| compound | space group | method | result |
|---|---|---|---|
| Tl2Au2Cs2O | C2/m, monoclinic | DFT (r2SCAN) | nearest neighbours (Tl–O) 2.26 Å; nearest neighbours (Au–Au) 2.75 Å; nearest neighbours (Cs–O) 3.19 Å |
| SnHgTl2S4 | I-42m, tetragonal | r2SCAN+SOC | r2SCAN gap with the coupling 1.02 eV |
| Zn2Sc3La | P4/mmm, tetragonal | DFT (r2SCAN) | largest spin moment within a sphere 0.32 μB |
| C10H23N2O2PS2 | P-1 | r2SCAN+rVV10 | mean Bader charge (C) 0.19 e; mean Bader charge (H) 0.07 e; mean Bader charge (P) 3.34 e; mean Bader charge (O) -1.37 e; mean Bader charge (N) -1.45 e; mean Bader charge (S) -0.56 e |